* YAlSe3 (Pnma, orthorhombic): DFT (r2SCAN) total magnetic moment per atom 0.00 μB per atom